Calculated properties

Within PBEsol, the (100) surface of Ga3AlBAs5 [Imm2] (3.8 Å film) is found to have a valence band maximum below the vacuum level of 5.03 eV.

the hafnium titanium nickel silicide HfTiNiSi2 [No. 119] was studied in GAM (remark: doubtful: it includes the strain energy of another functional's geometry), where its formation energy per atom equals -0.63 eV atom⁻¹.

Within HSE06, the (010) surface of AuLaSrSTe2 [No. 63] (film thickness 21.6 Å) is found to have a calculated E_gap of 1.35 eV.

Within r2SCAN, GaCuSiO4 [No. 24] is found to have a calculated largest gap near EF of 0.712 eV and a calculated E_LUMO − E_HOMO of 0.712 eV.

Pb8Se3S3 [No. 12] was studied in HISS, where its N(E) within ~0.4 eV of EF equals 0.283 states/eV per atom.

intermetallic Zr3RhGa5 [No. 189] was studied in PBEsol, where its N(E) within ~0.2 eV of EF equals 0.385 states/eV per atom, its Voigt–Reuss–Hill shear modulus equals 75.18 GPa, its E_Hill equals 191.1 GPa, its c11 equals 213.8 GPa, its c12 equals 92.30 GPa and its c13 equals 105.3 GPa.

Within r²SCAN+rVV10, the silver manganese telluride Ag4Mn3Te8 [No. 166] is found to have a N(E) within ~0.4 eV of EF of 0.490 states/eV per atom, a spin polarization near the Fermi level of 43.60 % and a maximum atom-resolved spin moment of 4.070 μB.

Within LDA, tungsten on the manganese site (next to 3 Hf, 6 Mn and 3 Ti) in intermetallic HfTi2Mn8Zn [No. 156] (doped with 12.5% tungsten) is found to have a N(E) within ~0.4 eV of EF of 1.142 states/eV per atom.

Arsenic on the sulfur site in In2GeSTe2 [No. 107] (1 out of 5) was studied in PBEsol, where its N(E) within ~0.4 eV of EF equals 0.378 states/eV per atom.

Within vdW-DF-cx, the (010) surface of intermetallic IrSn4 [No. 68] (film thickness 23.0 Å) is found to have a vacuum work function of 4.25 eV.

Within r2SCAN, the (010) surface of barium yttrium sulfide Ba2YS3 [No. 12] (film thickness 18.9 Å) is found to have a calculated E_gap of 0.00 eV.

Within SG4, a neutral Ni vacancy in La2Ni [C2/m] (30-atom cell) is found to have a N(E) within ~0.4 eV of EF of 1.211 states/eV per atom.

Within r²SCAN+D4, a neutral native fluorine interstitial in francium lithium aluminum fluoride Fr2LiAlF6 [No. 164] (30-atom simulation cell) is found to have a net spin magnetic moment per cell of 1 μB and a maximum atom-resolved spin moment of 0.626 μB.

Within r2SCAN, lutetium on the yttrium site in intermetallic YSc2Pd4Zn [No. 166] (1 out of 4) is found to have a cell length a of 4.606 Å, a length of lattice vector c of 23.25 Å, an average nearest-neighbor distance at the 8-coordinate dopant site of 2.908 Å and a volume change per atom of -1.072 %.

Within PET-OMat-S (machine-learned potential), aluminum on the titanium site in titanium selenide Ti3Se4 [No. 176] (1 out of 12) is found to have an energy of substitution of 1.85 eV.

The (110) surface of yttrium neptunium antimonide YNpSb2 [No. 123] (film thickness 6.1 Å) was studied in PBEsol, where its vacuum work function equals 4.17 eV.

the barium aluminum tin hydride BaAlSnH [No. 156] was studied in r²SCAN+rVV10, where its electron effective mass equals 0.36 mₑ.

Within vdW-DF3-opt1, a thin (010)-oriented layer of silver indium titanium sulfide AgInTiS3 (ca. 8 Å thick, in the ordered crystal's own setting, outermost In sites occupied by Tl) is found to have a N(E) within ~0.2 eV of EF of 0.157 states/eV per atom.

Within MACE-MPA-0 (machine-learned potential), Zr4Fe3RuCo16 [P-43m] is found to have an average volume per atom of 13.0 A^3/atom.

Within HSE06, copper on the platinum site in intermetallic V7Pt [No. 229] (1 out of 4) is found to have a N(E) within ~0.4 eV of EF of 0.901 states/eV per atom.

Li2SrAsH [Cmcm] was studied in SG4, where its calculated E_gap equals 1.15 eV.

Sulfur on the nitrogen site (site 2 of 2) in scandium titanium nitride ScTi5N6 [No. 12] (1 out of 24) was studied in LDA, where its N(E) within ~0.4 eV of EF equals 0.391 states/eV per atom.

As substituting for Se (site 1 of 7) in Cd5Zn2Se7 [Cm] (1 in 21) was studied in PET-OMat-S+D3(BJ) (machine-learned potential), where its energy of substitution equals 1.84 eV.

Within MACE-MPA-0 (machine-learned potential), the (001) surface of vanadium aluminum germanide V8AlGe2 [No. 12] (film thickness 11.2 Å) is found to have a surface energy σ of 2.22 J m⁻².